First-principles data

Co native-oxide model wurtzite CoO(0001) (5.7 bridging OH/nm²) vs. a-SiO₂ (4.1 OH/nm²), initial uptake of bis(acetylacetonato)dicarbonylruthenium with no inhibitor, precursor partial pressure 10 Pa by transition-state theory on r2SCAN+rVV10 (no better than guessing on published processes) (remark: this method missed its lab check on sticking probabilities; first steps on ideal surfaces, not a film's selectivity; one patch of a glass that a learned potential made; the limits are for a further step that takes 1 s or no time; the slab has a lower form; this approach missed its lab check on selectivity; uptake on SiO2 is rough; uptake on oxidised Co may be too low) -> lower bound on log10 of the oxidized Co:SiO₂ uptake-rate ratio at 150 °C -0.7, lower bound on log10 of the oxidized Co:SiO₂ uptake-rate ratio at 350 °C 1.6, upper bound on log10(r_ox-Co/r_SiO₂) at 150 °C 4.3, upper bound on log10(r_ox-Co/r_SiO₂) at 350 °C 3.7